First-principles data

Co4NiIn5(110) slab (space group P4/mmm), 4.4-Å-thick slab; HSE06 (remark: doubtful: it includes the strain energy of another functional's geometry); specific surface energy 0.5 J m-2
Cd3S2Te(11-20) slab (space group P3m1), 6.4-Å-thick slab; HSE06; specific surface energy 0.3 J m-2
MgNbCo2(110) slab (space group Fm-3m), 10.6-Å-thick slab; SevenNet-0 (machine-learned potential); specific surface energy 1.4 J m-2
In2AlSb3(010) slab (space group Pmmn), 11.7-Å-thick slab; PBEsol; specific surface energy 0.4 J m-2
MgCd2Zn2Se5(11-20) slab (space group R3m), 6.2-Å-thick slab; BLYP (remark: doubtful: it includes the strain energy of another functional's geometry); specific surface energy 0.3 J m-2
BaBi2O6(10-11) slab (space group P-31m), 11.1-Å-thick slab; r2SCAN; specific surface energy 0.7 J m-2
Fe3Ir(100) slab (space group Pmmn), 4.0-Å-thick slab; MS-PBEl (remark: doubtful: it includes the strain energy of another functional's geometry); specific surface energy 2.3 J m-2
Ba2CdP2(100) slab (space group Cmc2_1), 8.9-Å-thick slab; GAM (remark: doubtful: it includes the strain energy of another functional's geometry); specific surface energy 0.7 J m-2
CaLaCo4P4 (space group P4/mmm), (101) surface, 14.2 Å film; SevenNet-0 (machine-learned potential); specific surface energy 0.8 J m-2
Zr3Fe2Cu(110) slab (space group P4/mmm), 6.6-Å-thick slab; HSE06 (remark: doubtful: it includes the strain energy of another functional's geometry); specific surface energy 2.1 J m-2
GdO2(010) slab (space group C2/m), 7.8-Å-thick slab; rMS-RPBEl (remark: doubtful: it includes the strain energy of another functional's geometry); specific surface energy 1.0 J m-2
Ba5Sb4(001) slab (space group Cmce), 4.5-Å-thick slab; HSE06; specific surface energy 0.4 J m-2